First-principles data

gaseous W(O)Me, name: methyloxotungsten by ωB97X-D3(BJ) -> W–O distance 1.688 Å, W–C distance 2.136 Å, carbon–tungsten–oxygen angle 127 degrees
low-cristobalite SiO2 (101) facet terminated by single silanols at 4.9/nm², surface O atom (bonded to H and Si, and to Hf of the adsorbate; level with the adsorbate-free surface's top heavy atom) beside reacted Hf(OiPr)4 (turned into C12H29HfO4 (with H from the slab, on O)), coverage 0.61 per nm² by r2SCAN+rVV10 (remark: other products may be lower) -> d_O-H 0.97 Å, d_O-Si 1.65 Å, length of the O-Hf bond to the adsorbed species 2.46 Å
elementary step CH3C(CH3)N* + O* → CH3C(CH2)N* + OH* on Ni(111) by optB88-vdW//rev-vdW-DF2 (remark: the same calculation in rev-vdW-DF2 missed its lab check) -> Ea relative to separately adsorbed reactants 1.01 eV
amorphous InGaZnO4 with 6.9 OH per nm², surface Zn atom (bonded to 3 O, and to S of the adsorbate; 3.3 Å below the adsorbate-free surface's top heavy atom) beside reacted H2S (split into SH (on Zn) and H (on O)), coverage 0.86 per nm² by r2SCAN ΔSCF on r2SCAN+rVV10 geometries (remark: its lab check passed, but had no case like this; one small patch, and a learned potential made the glass; the surface is metastable, as it has a lower form; its calibration, in a metal, may not carry over; other products may be lower) -> BE(Zn 2p3/2) relative to E_vac of the surface prior to adsorption (single-line experimental calibration) 1025.92 eV
aqueous InCl2(H2O)-SbH2 + HCl reaction (In–Sb cleavage, InSb cluster model), 3 further explicit waters, etchant at 1 mol/L, its parts already together, a path on which the metal first binds the new group by ωB97M-V/SMD//B3LYP-D4 (remark: this method missed its lab check; includes the metal's uptake of water; the metal may hold too few waters) -> relative electronic energy of the pre-reactive complex (separated reactants set to zero) -49.5 kJ/mol, Eel(TS1, In-Cl formation) − Eel(separated reactants) -38.4 kJ/mol, relative electronic energy of IM1 with the bond uncleaved and a new non-water group on the metal center (separated reactants as zero) -70.3 kJ/mol, ΔE(TS2, 2 H transfers) relative to separated reactants 24.1 kJ/mol, second-intermediate electronic energy (bond not yet cleaved, incoming non-water group coordinated to the metal, zero at infinitely separated reactants) -38.6 kJ/mol, relative electronic energy of TS3 (In-Sb scission, separated reactants set to zero) -29.9 kJ/mol
wurtzite ZnO with Mg on 8.33% of the cation sites, stress-free, one quasi-random Zn44Mg4O48 cell, single domain by r2SCAN+rVV10 (remark: not checked against measurements) -> elastic stiffness C11 210 GPa, elastic stiffness C12 131 GPa, elastic stiffness C13 116 GPa, elastic stiffness C33 217 GPa, elastic stiffness C44 38 GPa
Mg_Al at the 180° domain wall parallel to (21-30) in hexagonal wurtzite AlN, an IDB* with a kink every 2½ cells, whose step moves those kinks, at -2% biaxial strain across the polar axis, charge -1, one defect per 81 Å² of wall by HSE06 on r2SCAN+rVV10 geometries (remark: not checked against measurements; uncorrected for its images' field, which can attract the wall) -> easier-direction activation barrier for a domain-wall step across the defect 1.129 eV, migration barrier for the domain-wall step through the defect, harder direction 1.139 eV, overall migration barrier of the domain wall past the defect in the easier direction 1.412 eV, Ea for domain-wall motion past the defect (overall, hard direction) 1.446 eV
rutile SnO2 [P42/mnm], interstitial Pd by G0W0@r2SCAN + r2SCAN relaxation energies (remark: a lower state may be missing; less sure for a partly filled d or f shell; an unsure finite-size correction; the host's gap may be too narrow; not converged with the cell's size; not checked against measurements) -> (+3/+4) CTL above the VBM 0.64 eV, (+2/+3) CTL above the VBM 1.43 eV
formation of CH* and NH* from CHNH* on (021)-oriented C49-TiSi2 with silicon termination (axis convention a < c < b) by optB88-vdW//rev-vdW-DF2 (remark: not checked against measurements) -> reaction energy for separately adsorbed reactants and products -1.25 eV
zinc-blende GaP, tantalum incorporated on the gallium sublattice (Ta_{Ga}), with the pure elements as reservoirs by HSE06 (remark: a hybrid suits this metal reservoir poorly; not checked against measurements) -> defect formation enthalpy with the Fermi energy at midgap 2.05 eV, most stable charge state with the Fermi level at midgap 0.00 e, formation energy at the VBM for charge state +2 0.97 eV, formation energy at the VBM for charge state +1 1.24 eV, formation energy at the VBM for charge state 0 2.05 eV, formation energy at the VBM for charge state -1 4.14 eV
monoclinic HfO2, scandium-hydrogen pair (Sc_{Hf}–H_{i}), net spin 1 μB at charge -1 and 0 μB at charge -2 by HISS (remark: one charge is never the lowest (negative U); the pair isn't bound at some charges; one vibration describes it poorly; the carrier changes its orbital on the way; such barriers missed their lab check, and real ones can be far lower) -> Marcus barrier for electron capture in charge state -1 0.00 eV
transition state in the aqueous cleavage of the Ge-H bond of GeH(GeH3)2-H (a cluster model of germanium) by water (helped by NH3), 3 further explicit waters, etchant at 1 mol/L, direct path with no adduct; at this point: Ge-O forms, Ge-H breaks and H transfer by ωB97M-V/SMD//B3LYP-D4 -> Ge–H(leaving group) Wiberg bond index 0.28, IAO partial charge of the central Ge 0.43 e, charge of the departing H atom in the intrinsic atomic orbital basis -0.29 e, Wiberg bond index of the forming Ge–O bond 0.49
Ir [Fm-3m, cubic], in compression along [100], other stresses relaxed by RPBE (remark: past the first instability in r2SCAN) -> true compressive stress at 10% compression 43.8 GPa, true compressive stress at 12% compression 49.3 GPa, true compressive stress at 14% compression 50.9 GPa, true compressive stress at 15% compression 49.8 GPa, true compressive stress at 16% compression 45.9 GPa
bare W(110) slab, inhibitor layer of acetic acid (bound by AcOH → C2H3O2* + ½ H2), 1.48 nm² cell by rev-vdW-DF2//r2SCAN+rVV10 (remark: r2SCAN+rVV10 missed its lab check on layers' densities and losses) -> θ_sat, until sites run out or further molecules gain over 1.6 eV less than the first 6.7 molecules per nm²
hydroxylated m-ZrO2(-111) with 4.5 × 10¹⁴ bridging OH/cm², reaction O-H* + MoCl5 → O-MoCl4* + HCl at a full inhibitor layer of acetylacetone (enol) (bound by Hacac + OH* → C5H7O2* + H2O; 3.0 per nm²), less one molecule per cell,, 1.33 nm² cell, gas at 10 Pa by transition-state theory on optB88-vdW//r2SCAN+rVV10 (remark: not checked against measurements; from a constrained structure, not a true saddle; the reference layer relaxed to a lower form; the top may be a constrained point on the way into the layer; with estimated vibrations) -> log10(net TOF / s⁻¹) at 250 °C, without competing reactions 1.5, log10(net TOF / s⁻¹) at 400 °C, without competing reactions 0.8, log10(net TOF / s⁻¹) at 550 °C, without competing reactions 0.4
Ti [P6_3/mmc, hexagonal], dissolved Cu by r2SCAN (remark: this method missed its lab check) -> equilibrium activation energy for diffusion by the interstitial mechanism, relative to its most stable site 2.02 eV
gas-phase reaction TaI5 + HF → TaFI4 + HI by transition-state theory on CCSD(T)//PBE0-D3(BJ) (remark: not checked against measurements; the barrier from the reactants' complex may be much higher) -> lg(k′/s⁻¹) at 200 °C and 100 Pa coreactant partial pressure, pseudo-first-order 1.1, lg(k′/s⁻¹) at 300 °C and 100 Pa coreactant partial pressure, pseudo-first-order 1.5, lg(k′/s⁻¹) at 400 °C and 100 Pa coreactant partial pressure, pseudo-first-order 1.7
wurtzite AlN co-doped with Zn (12.5% of cation sites) and Hf (12.5% of cation sites), stress-free, one quasi-random Al36Zn6Hf6N48 cell by r2SCAN+rVV10 -> c-axis longitudinal speed of sound under open-circuit conditions 8.06 km s⁻¹
gas-phase reaction ZrH4 + NH3 → ZrH3(NH2) + H2 by PBE0-D3(BJ) (remark: not checked against measurements; the reactants first form a complex; the barrier from the reactants' complex may be much higher) -> one-step enthalpic barrier at 298 K, measured from the isolated reactants -38.5 kJ/mol, ΔS_act at 298 K, 1 bar (one step, reactants at infinite separation) -120 J/(mol K)
the gas-phase dissociative ionization e⁻ + ScCl3(SMe2) → ScCl2(SMe2) + Cl⁺ + 2 e⁻ by PBE0-D3(BJ)//ωB97X-D3(BJ) (remark: not checked against measurements) -> 0 K thermochemical threshold energy 18.26 eV
reaction RuH* + H* → Ru* + H2* on Ru/Si-terminated CsCl-type RuSi(110) by harmonic transition-state theory on r2SCAN+rVV10//rev-vdW-DF2 (remark: the same calculation in rev-vdW-DF2 missed its lab check on barriers; a lower path, on which other bonds change too, may exist) -> log₁₀(k1/s⁻¹), forward step, per site with θ = 1 for each adsorbed reactant, T = 200 °C -0.8, log₁₀(k1/s⁻¹), forward step, per site with θ = 1 for each adsorbed reactant, T = 300 °C 1.5, log₁₀(k1/s⁻¹), forward step, per site with θ = 1 for each adsorbed reactant, T = 400 °C 3.1, log10 of the site-normalized backward rate constant in s⁻¹ at unit coverages, 300 °C 3.1
Ru [P6_3/mmc, hexagonal], under a constant hydrostatic pressure of 8 GPa, in tension along [0001], other stresses relaxed, stress and strain counted from the hydrostatic state by r2SCAN (remark: past the first instability in r2SCAN) -> transverse strain ε⊥ orthogonal to [2-1-10] and the load under an applied tensile strain of 25% -4.1 %
appearance of O⁺ from gaseous NCO under electron impact (co-products: CN + 2 e⁻), parent molecule: the neutral radical of the isocyanato ligand by B2GP-PLYP-D3(BJ)//ωB97X-D3(BJ) (remark: not checked against measurements) -> 0 K thermochemical threshold energy 19.55 eV
ZnMe2 adsorbed on bare Ge(100), with buckled dimers (p(2×2)), coverage 0.78 per nm², intact by r2SCAN+rVV10 (remark: at best metastable, as a reacted form is lower in r2SCAN+rVV10) -> deformation energy of the surface 0.02 eV, molecular deformation energy on adsorption 0.04 eV, interaction energy between the distorted adsorbate and distorted surface -0.74 eV, non-local van der Waals contribution to the adsorption energy -0.31 eV
reaction SiBr3Cl* → SiBr2Cl* + Br* on Si-terminated ZrSi2(021) (axes c < a < b) by RPBE//rev-vdW-DF2 (remark: not checked against measurements) -> reaction energy for separately adsorbed reactants and products -1.37 eV
the gas-phase reaction HfCp2Cl2 + cyclo[NHSiH2NHSiH2] → Hf(cyclo[NSiH2NHSiH2])Cp2Cl + HCl, second reactant: a molecular model of a silazane ring of two Si; surface modeled: silicon nitride by ωB97X-D3(BJ) (remark: a structure keeps a stray imaginary mode) -> length of the hydrogen–nitrogen bond that reacts in the second reactant 1.00 Å, H–N Mayer bond order in the second reactant (reacting bond) 0.96
Pt2Te3 [R-3m, rhombohedral], r2SCAN structure by HSE06 + Boltzmann transport with a constant relaxation time (remark: the same calculation in r2SCAN missed its lab check on Hall coefficients for a constant mean free path; without dispersion, so weakly bound layers or chains may lie too far apart; so anisotropic that a polycrystal's value can lie far from the mean) -> ordinary Hall coefficient R0 at 295 K in a weak field parallel to a (negative for electron-like carriers) 9.94 ×10⁻¹⁰ m³/C, ordinary weak-field Hall coefficient at 295 K with the field along the c axis (negative for electron-like carriers) 8.45 ×10⁻¹⁰ m³/C, orientationally averaged weak-field ordinary Hall coefficient at 295 K 9.44 ×10⁻¹⁰ m³/C
polar orthorhombic ZrO2 (S.G. 29, Pca21), 1.56% O site vacancies, uncompensated, stress-free, Zr32O63 cell, single domain, axis 1 the long one and 3 along the polarization as counted from fluorite by HSE06 (remark: not checked against measurements) -> piezoelectric strain constant d33 -2.3 pm/V, piezoelectric strain constant d31 -3.7 pm/V, piezoelectric strain constant d32 -2.4 pm/V, piezoelectric strain constant d15 -3.5 pm/V, piezoelectric strain constant d24 7.2 pm/V, piezoelectric strain coefficient d33,f of a laterally clamped film, along c -4.09 pm/V
nitrided SiO2 on the polar faces of 4H-SiC, O vacancy (charge +2; 3.0 Å into the amorphous SiO2 from the interface at the Si face (0001) of 4H-SiC; nearest its centre are Si at 1.8 Å, O at 2.0 Å and O at 2.1 Å) in a stack by PBEsol on HSE06 geometries (remark: atoms' shifts narrowly missed their lab check; one small model of the interface) -> defect-induced Si 2p core-level binding-energy shift without final-state effects, for an individual atom 1.8 Å from the defect centre 2.19 eV, defect-induced O 1s core-level binding-energy shift without final-state effects, for an individual atom 2.0 Å from the defect centre 1.62 eV, defect-induced O 1s core-level binding-energy shift without final-state effects, for an individual atom 2.1 Å from the defect centre 1.33 eV, defect-induced O 1s core-level binding-energy shift without final-state effects, for an individual atom 2.3 Å from the defect centre 2.01 eV, defect-induced O 1s core-level binding-energy shift without final-state effects, for an individual atom 2.4 Å from the defect centre 1.77 eV, defect-induced Si 2p core-level binding-energy shift without final-state effects, for an individual atom 2.4 Å from the defect centre 1.97 eV
reaction cyclo[CH(SiH3)CHCHCHCH]* → cyclo[CH(SiH2)CHCHCHCH]* + H* on Si-terminated Mo3Si(110) by harmonic transition-state theory on rev-vdW-DF2 (remark: this method missed its lab check on barriers) -> log10 of the forward rate coefficient in s⁻¹ at 200 °C 11.6, log10 of the forward rate coefficient in s⁻¹ at 300 °C 11.9, log10 of the forward rate coefficient in s⁻¹ at 400 °C 12.2, log10 γ at 300 °C, γ = reaction probability per gas-surface collision 0.0
reaction RuBr2(CO)3⁺(g) → RuBr(CO)3(g) + Br⁺(g) by ωB97M-V//ωB97X-D3(BJ) (remark: not checked against measurements) -> energy change on dissociation at 0 K 5.20 eV
aqueous Si(OH)2-O in the ring Si(OH)2O(SiH2O), before any attack on the bond shown by the dash by B3LYP-D4/C-PCM -> Si–O distance to the leaving group 1.675 Å